Calculated properties

PtCd2In [#123] was studied in HSE, where its density of states N(E) averaged over approximately E_F ± 0.2 eV equals 0.237 states/eV per atom and its average band velocity magnitude at E_F equals 13.06 10⁵ m/s.
Within HSE12s, LaRuZnB2 [#119] is found to have a density of states N(E) averaged over approximately E_F ± 0.2 eV of 0.558 states/eV per atom, a Voigt–Reuss–Hill shear modulus of 65.69 GPa, an E_Hill of 164.5 GPa, an elastic tensor component C11 of 206.6 GPa, an elastic tensor component C12 of 55.76 GPa and an elastic tensor component C13 of 75.04 GPa.
Within PBEsol+SOC, YRhCoP2 [#119] (on the lattice of CaRhCoP2) is found to have a density of states N(E) averaged over approximately E_F ± 0.2 eV of 0.546 states/eV per atom, a maximum local spin moment of 0.756 μ_B and a largest single-atom μ_orb (magnitude) of 0.045 μ_B.
Within DFT-LDA, MnSn [#191] is found to have a density of states N(E) averaged over approximately E_F ± 0.2 eV of 0.805 states/eV per atom, a spin polarization ratio near the Fermi energy of 4.39 % and a maximum local spin moment of 2.027 μ_B.
Fe5Al4Si [#123] (+3% biaxial strain in the (110) plane) was studied in optB86b-vdW, where its density of states N(E) averaged over approximately E_F ± 0.2 eV equals 1.087 states/eV per atom, its spin polarization ratio near the Fermi energy equals -60.98 % and its maximum local spin moment equals 0.777 μ_B.
BaPtZn [#194] was studied in HSE12 (remark: doubtful), where its density of states N(E) averaged over approximately E_F ± 0.2 eV equals 0.326 states/eV per atom.
TiPd3Au2 [#65] was studied in r²SCAN, where its density of states N(E) averaged over approximately E_F ± 0.2 eV equals 0.446 states/eV per atom.
A15 V3Ga [Pm-3n] was studied in AM05, where its density of states N(E) averaged over approximately E_F ± 0.2 eV equals 1.831 states/eV per atom.
Within DFT-LDA, ScPt6In [#123] is found to have a density of states N(E) averaged over approximately E_F ± 0.2 eV of 0.643 states/eV per atom.
Ti3VCN [Imm2] was studied in HSE, where its density of states N(E) averaged over approximately E_F ± 0.2 eV equals 0.354 states/eV per atom.
Within AM05, Ti3Co [Immm] is found to have a density of states N(E) averaged over approximately E_F ± 0.2 eV of 1.196 states/eV per atom and an average band velocity magnitude at E_F of 2.414 10⁵ m/s.
Ti2CuSn [#123] was studied in DFT-LDA, where its density of states N(E) averaged over approximately E_F ± 0.2 eV equals 1.014 states/eV per atom and its average band velocity magnitude at E_F equals 2.946 10⁵ m/s.
RbLiHgF6 [#149] was studied in r2SCAN+SOC (remark: doubtful: a missing or small moment may come from starting with too little spin, or none), where its density of states N(E) averaged over approximately E_F ± 0.2 eV equals 1.116 states/eV per atom.
Ti2SiSb3 [#115] was studied in HSE, where its density of states N(E) averaged over approximately E_F ± 0.2 eV equals 0.292 states/eV per atom.
Within DFT-LDA, Al2C [#194] is found to have a density of states N(E) averaged over approximately E_F ± 0.2 eV of 0.057 states/eV per atom.
Cu3In2Te2 [#166] was studied in r²SCAN, where its density of states N(E) averaged over approximately E_F ± 0.2 eV equals 0.217 states/eV per atom.
Within HSE, dimanganese arsenide (Mn2As) [#129] (+3% uniaxial strain along [100]) is found to have a density of states N(E) averaged over approximately E_F ± 0.2 eV of 0.193 states/eV per atom, a spin polarization ratio near the Fermi energy of -17.50 %, a maximum local spin moment of 4.454 μ_B, a ΔE vs. the undeformed cell of 5.133 meV per atom and a longitudinal stress in uniaxial tension (+) or compression (−) of 3.001 GPa. In experiments on unstrained Mn2As (tetragonal, P4/nmm), the ordered moment is 3.7 μB (powder, for Mn, Mn(I) site, neutron diffraction).
Within DFT-LDA, gallium(III) phosphide (GaP) [#107] is found to have a density of states N(E) averaged over approximately E_F ± 0.2 eV of 0.367 states/eV per atom and an average band velocity magnitude at E_F of 8.463 10⁵ m/s.
Sr4PtAu [P4/mmm] was studied in r²SCAN, where its density of states N(E) averaged over approximately E_F ± 0.2 eV equals 0.598 states/eV per atom, its Drude plasma energy ħω_p averaged over directions equals 3.119 eV, its basal-plane Drude plasma energy ħω_p equals 3.099 eV, its c-axis Drude plasma frequency equals 3.159 eV, its direction-averaged ρλ equals 24.34 10⁻¹⁶ Ω m² and its in-plane ρ_0 × λ (⊥ c) equals 24.23 10⁻¹⁶ Ω m².
Within GGA-PBEsol, WRuRhPt [#47] is found to have a density of states N(E) averaged over approximately E_F ± 0.2 eV of 0.808 states/eV per atom, an average band velocity magnitude at E_F of 3.719 10⁵ m/s, a Voigt–Reuss–Hill shear modulus of 181.0 GPa, an E_Hill of 459.2 GPa, an isotropic Poisson ratio (VRH) of 0.269 and a v_L (polycrystal) of 5.798 km s⁻¹.
Within GGA-PBEsol, SrRu2As2 [#139] is found to have a density of states N(E) averaged over approximately E_F ± 0.2 eV of 0.341 states/eV per atom, a Drude plasma energy ħω_p averaged over directions of 3.461 eV, a basal-plane Drude plasma energy ħω_p of 3.219 eV, a c-axis Drude plasma frequency of 3.899 eV, a direction-averaged ρλ of 21.91 10⁻¹⁶ Ω m² and an in-plane ρ_0 × λ (⊥ c) of 24.39 10⁻¹⁶ Ω m².
Within optB88-vdW, NbMo3C2N2 [P-3m1] is found to have a density of states N(E) averaged over approximately E_F ± 0.2 eV of 0.276 states/eV per atom.
WTaN2 [P3m1] (on the lattice of WMoN2) was studied in GGA-PBEsol, where its density of states N(E) averaged over approximately E_F ± 0.2 eV equals 0.757 states/eV per atom, its average band velocity magnitude at E_F equals 2.715 10⁵ m/s, its Drude plasma energy ħω_p averaged over directions equals 4.131 eV, its basal-plane Drude plasma energy ħω_p equals 4.363 eV, its c-axis Drude plasma frequency equals 3.622 eV and its direction-averaged ρλ equals 9.548 10⁻¹⁶ Ω m².
Within r2SCAN+SOC, TaWMo2N4 [#164] is found to have a density of states N(E) averaged over approximately E_F ± 0.2 eV of 0.325 states/eV per atom.